DFT results

Q: What does PET-OMAD-S (machine-learned potential) give for KN<sub>2</sub>Sb in #227 (remark: without LO-TO splitting)?
A: The maximum zone-center phonon frequency (no LO-TO splitting) is 1027 cm⁻¹.

Q: What does r²SCAN give for Br<sub>6</sub>CrNa<sub>3</sub> in #163 (lattice parameters set to Na<sub>3</sub>CrCl<sub>6</sub> values) (remark: without LO-TO splitting)?
A: The maximum zone-center phonon frequency (no LO-TO splitting) is 304 cm⁻¹.

Q: What does PET-OMAD-S (machine-learned potential) give for Al4NPAs2 in P3m1 (remark: without LO-TO splitting)?
A: The maximum zone-center phonon frequency (no LO-TO splitting) is 689 cm⁻¹.

Q: What does PET-MAD-S 1.6 (machine-learned potential) give for Ga<sub>5</sub>N<sub>4</sub>Sb in #160 (remark: without LO-TO splitting)?
A: The maximum zone-center phonon frequency (no LO-TO splitting) is 696 cm⁻¹.

Task: estimate the PET-OMat-S (machine-learned potential) result for Cd6S5Se in P31m (remark: without LO-TO splitting).
Answer: maximum zone-center phonon frequency (no LO-TO splitting) 275 cm⁻¹

Task: estimate the GGA-PBEsol result for BaCuFSe in #129 (lattice parameters set to BaCuTeF values) (remark: without LO-TO splitting).
Answer: maximum zone-center phonon frequency (no LO-TO splitting) 229 cm⁻¹

Task: estimate the PET-OMat-S (machine-learned potential) result for CaHg<sub>3</sub>STe<sub>3</sub> in #38 (remark: without LO-TO splitting).
Answer: maximum zone-center phonon frequency (no LO-TO splitting) 213 cm⁻¹

Task: estimate the SevenNet-0 (machine-learned potential) result for Bi<sub>2</sub>S<sub>7</sub>Sr<sub>2</sub> in #74 (remark: without LO-TO splitting).
Answer: maximum zone-center phonon frequency (no LO-TO splitting) 297 cm⁻¹